DFT results

- AuCu4(010) slab [Immm, no. 71], 3.5 Å thick layer: hybrid DFT (HSE06) theoretical electronic band gap 0.00 eV
- La3Pt4Ge2 [C2/m], (110) surface, 8.0 Å film: hybrid DFT (HSE06) theoretical electronic band gap 0.00 eV
- LaCuS2(11-20) slab [P3m1, no. 156], 12.1 Å thick layer: DFT (PBEsol) theoretical electronic band gap 1.47 eV
- BaCaAg2Zn2(11-20) slab [P-3m1, no. 164], 9.3 Å thick layer: DFT (PBEsol) theoretical electronic band gap 0.00 eV
- HfZrI3BrCl2 [P1, no. 1]: HSE03 (remark: doubtful: the cells may differ in a second way, such as a distortion that only some of them made, so their differences needn't come from the stated change) theoretical electronic band gap 0.51 eV
- SrB2C2(101) slab [I4/mcm, no. 140], 8.9 Å thick layer: WC theoretical electronic band gap 0.36 eV
- Ca2AgIn [Pmma, no. 51]: hybrid DFT (HSE06) theoretical electronic band gap 0.00 eV
- Zr4SnC2Sb(11-20) slab [P-6m2, no. 187], 5.1 Å thick layer: MS0 theoretical electronic band gap 0.00 eV
- VHf3NbC5, slab model of the (010) surface, thickness t ≈ 9 Å (ordered-cell indices), Ta substitution at the outermost Nb sites: hybrid DFT (HSE06) theoretical electronic band gap 0.00 eV
- RhTeBr [C2/m], sheet, 2 layers: TASK theoretical electronic band gap 1.30 eV
- Ti4CoBi2 [I4/mcm], (101) surface, 10.9 Å film: vdW-DF3-opt1 theoretical electronic band gap 0.00 eV
- Pd7GaAs2(100) slab [I4/mmm, no. 139], 7.9 Å thick layer: hybrid DFT (HSE06) theoretical electronic band gap 0.00 eV
- AgAuCu4Ga2Te8 [Imm2, no. 44]: r²SCAN+SOC theoretical electronic band gap 0.00 eV
- Hf2AgZn2(101) slab [P4/mbm, no. 127], 10.2 Å thick layer: hybrid DFT (HSE06) theoretical electronic band gap 0.00 eV
- TeOSe [P21/m, no. 11]: SCAN0 theoretical electronic band gap 2.94 eV
- Ta2V3Mo [R-3m, no. 166]: r²SCAN+SOC theoretical electronic band gap 0.00 eV